Simulation summary

HSE gives oxygen replacing carbon (O(C)) (site 2 of 3) in Ti6C5F (C2/m) (1/20 substitution) a ΔE_sub of -3.1 eV.

SevenNet-0+D3(BJ) (machine-learned potential) predicts that fluorine replacing oxygen (F(O)) (next to 2 Ge) in YAlGeO5 (Pbam) (1/20 substitution) has a ΔE_sub of 0.5 eV.

PBEsol+D3 predicts that phosphorus replacing carbon (P(C)) (site 2 of 2) in 4H-carborundum (P6_3mc) (1/16 substitution) (remark: doubtful) has a ΔE_sub of 2.5 eV.

GGA-PBEsol predicts that aluminum replacing gallium (Al(Ga)) in Ti5Ru4Ga (P4/mmm) (1/4 substitution) has a ΔE_sub of 0.2 eV.

PET-MAD-S 1.6 (machine-learned potential) gives gallium replacing aluminum (Ga(Al)) (next to 6 Al and 6 Cu) in NiCu2Al2 (R3m) (1/14 substitution) a ΔE_sub of 0.1 eV.

LDA predicts that Se substituting for S in a sheet of YSI (1 in 12) (remark: doubtful: it includes the strain energy of another functional's geometry) has a ΔE_sub of 0.6 eV.

GGA-PBEsol predicts that arsenic replacing sulfur (As(S)) in hafnium(IV) sulfide (HfS2) (I4_1/amd) (1/16 substitution) (remark: doubtful) has a ΔE_sub of 2.7 eV.

GGA-PBEsol gives iridium replacing cobalt (Ir(Co)) (site 3 of 3) in Fe6Co5Pd (P-3m1) (1/15 substitution) a ΔE_sub of 0.3 eV.

PET-OMat-S (machine-learned potential) predicts that chlorine replacing selenium (Cl(Se)) (site 2 of 4) in KAsSe2 (Cc) (1/16 substitution) has a ΔE_sub of -0.4 eV.

r²SCAN predicts that gallium replacing platinum (Ga(Pt)) in lithium hexahydridoplatinate(IV) (Li2PtH6) (Fm-3m) (1/8 substitution) (remark: doubtful) has a ΔE_sub of 5.2 eV.

optPBE-vdW predicts that mercury replacing silver (Hg(Ag)) in Ag2GeSTe2 (Cm) (1/12 substitution) (remark: doubtful: it includes the strain energy of another functional's geometry) has a ΔE_sub of 0.1 eV.

r2SCAN+D3(BJ) predicts that cadmium replacing mercury (Cd(Hg)) (site 2 of 2) in Hg2Zn4S3Se3 (P3m1) (1/8 substitution) has a ΔE_sub of -1.1 eV.